Compound & Symmetry & Method & Remark & Single-crystal elastic constant C11 [GPa] & Single-crystal elastic constant C12 [GPa] & Single-crystal elastic constant C13 [GPa] & Single-crystal elastic constant C33 [GPa] & Single-crystal elastic constant C44 [GPa] \\
\hline
KCu2BN2 & I4/mmm, no. 139 & PET-OMat-S (machine-learned potential) & doubtful: the cell is unstable against strain in DFT & 41.32 & 135.8 & 72.15 & 158.8 & 28.91 \\